First-principles data

formula & symmetry & system & method & remark & surface energy [J/m2] \\
\hline
Pb$_{3}$CdS$_{4}$ & Imm2, #44 & (100) face, 8.1 Å thick & PET-MAD-S 1.6 (machine-learned potential) & - & 0.3 \\
BaCa2Sn & Cmcm & (001) surface, 13.5 Å film & HSE03+SOC & doubtful: it includes the strain energy of another functional's geometry & 0.6 \\
TaV$_{2}$Mn$_{3}$ & P4/mmm, #123 & (101) face, 8.3 Å thick & PBEsol & - & 3.5 \\
BaAu$_{2}$P$_{4}$ & Fddd, #70 & (100) face, 4.9 Å thick & PBEsol & - & 0.8 \\
Ca$_{2}$Pd$_{6}$Ga & C2/m, #12 & (001) face, 11.7 Å thick & MS-PBEl & doubtful: it includes the strain energy of another functional's geometry & 0.9 \\
TaMo$_{7}$ & R$\bar{3}$m, #166 & (10$\bar{1}$0) face, 5.1 Å thick & r²SCAN & - & 3.2 \\
Zr$_{5}$Ru & C2/m, #12 & (100) face, 15.4 Å thick & optB88-vdW & doubtful: it includes the strain energy of another functional's geometry & 1.7 \\
Zr4NO & I41md & (110) surface, 10.7 Å film & PBEsol & - & 2.5 \\
NiAuIn$_{2}$ & P$\bar{3}$m1, #164 & (10$\bar{1}$0) face, 7.2 Å thick & BEEF-vdW & doubtful: it includes the strain energy of another functional's geometry & 0.7 \\
NiAgCu2In2 & P3m1 & (11-20) surface, 6.6 Å film & PET-OMat-S (machine-learned potential) & doubtful: the cell's symmetry or starting geometry may have kept it from a lower structure & 0.9 \\
Sc2Pt4AlSi & Amm2 & (010) surface, 7.1 Å film & PBEsol & - & 2.0 \\
Cd$_{5}$S$_{2}$Se$_{3}$ & C2, #5 & (100) face, 9.5 Å thick & r²SCAN & - & 0.7 \\
Hf$_{2}$Ti$_{2}$BiSb & I4mm, #107 & (100) face, 4.0 Å thick & r2SCAN+SOC & doubtful: it includes the strain energy of another functional's geometry & 1.5 \\
Cu2PSe4 & I-42m & (101) surface, 14.5 Å film & optB86b-vdW & doubtful: it includes the strain energy of another functional's geometry & 0.4 \\
ZrTaAlC & P63mc & (10-10) surface, 10.9 Å film & PBEsol & - & 2.8 \\
AuCu$_{2}$Zn & I4/mmm, #139 & (100) face, 5.6 Å thick & HSE06 & doubtful: it includes the strain energy of another functional's geometry & 1.2 \\
La$_{2}$MnNiO$_{6}$ & P2$_{1}$/c, #14 & (010) face, 10.8 Å thick & HSE06 & - & 1.3 \\
SrB2C2 & I4/mcm & (101) surface, 8.9 Å film & WC & doubtful: it includes the strain energy of another functional's geometry & 1.3 \\
AuAg4Al & Cmmm & (010) surface, 6.3 Å film & EAM (force field) & doubtful & 0.9 \\
Au$_{4}$Sn$_{2}$Bi$_{3}$ & C2/m, #12 & (110) face, 7.9 Å thick & r2SCAN+SOC & doubtful: it includes the strain energy of another functional's geometry & 0.5 \\
SrPtZn & P$\bar{6}$m2, #187 & (11$\bar{2}$0) face, 4.3 Å thick & r²SCAN & - & 0.9 \\
Mg$_{3}$BN$_{3}$ (magnesium boron nitride) & P6$_{3}$/m, #176 & (0001) face, 11.2 Å thick & PBEsol & - & 0.8 \\
MgPd4Sn2 & R-3m & (0001) surface, 21.7 Å film & PET-OMAD-S (machine-learned potential) & - & 0.7 \\
MgCd$_{4}$O$_{5}$ & I4/m, #87 & (001) face, 9.2 Å thick & HSE06 & - & 0.6 \\